Computed values

tetragonal Hf2Ti2O (P4/mmm), uniaxial [110] strain of -1%; PBEsol+DMFT; maximum dynamically screened moment of a d shell in the paramagnetic state: 0.137 Bohr magnetons; largest unscreened (instantaneous) d-shell local moment: 1.600 Bohr magnetons; mass enhancement m*/m: 1.131